Simulation summary

A neutral Ga vacancy in chalcopyrite CuGaTe2 [I-42d] (Ga-rich) was studied in r²SCAN+rVV10, where its unrelaxed formation energy equals 2.14 eV.
A neutral missing W atom in MoWSe4 [P-6m2, #187] (at the W-rich extreme) was studied in r²SCAN+rVV10, where its change of net moment equals 0.0 μB.
Within DFT (r2SCAN), the (01-12) surface of Fe3MnHf2 [R-3m, #166] (top layer MnFe, then Hf) is found to have a work function of 3.94 eV.
The (001) surface of Rh2NiLa2 [Cmce, #64] (top layer La, then 2 Rh) was studied in DFT (r2SCAN), where its work function equals 2.17 eV.
Within r²SCAN+rVV10, PtNb2Se7 [C2/m, #12] is found to have a theoretical band gap of 0.00 eV.
Within hybrid DFT (HSE06), Zn replacing Ga next to the Ga self-interstitial in wurtzite GaN (remark: Zn_Ga–Ga_i(0) has rearranged away from the named sites) is found to have a binding energy (positive if they attract) (Fermi level at the conduction band's bottom) of 1.17 eV and a binding energy (positive if they attract) (between neutral defects) of 4.03 eV.
Within r²SCAN+rVV10, the (100) surface of NaRbS [P4/nmm, #129] (top layer a half-occupied layer of NaRbS, then NaRbS, from the bulk band edges) is found to have an electron affinity of 0.97 eV.
The (10-11) surface of GaAl3O6 [R-3] (ending in AlO over O and AlO, from the bulk band edges) was studied in DFT (r2SCAN), where its ionization energy equals 7.38 eV.